First-principles data

amorphous Si58Y37Al5 oxynitride with 23% N was studied in r²SCAN (remark: a learned potential made the glass), where its computed band gap Eg including band-tail states equals 3.725 eV.

Within HSE06, silicon magnesium oxynitride glass (Mg/(Si+Mg) = 0.3, N/(N+O) = 0.24) (remark: a learned potential made the glass) is found to have a computed band gap Eg including band-tail states of 4.458 eV.

Within HSE06, silicon magnesium tantalum oxynitride glass (Mg/(Si+Mg+Ta) = 0.22, Ta/(Si+Mg+Ta) = 0.2, N/(N+O) = 0.23) (remark: a learned potential made the glass) is found to have a computed band gap Eg including band-tail states of 3.862 eV.

melt-quenched amorphous Si-Sr-Sc-O (cation ratio Si:Sr:Sc = 48:32:20) was studied in r²SCAN (remark: a learned potential made the glass), where its computed band gap Eg including band-tail states equals 4.389 eV.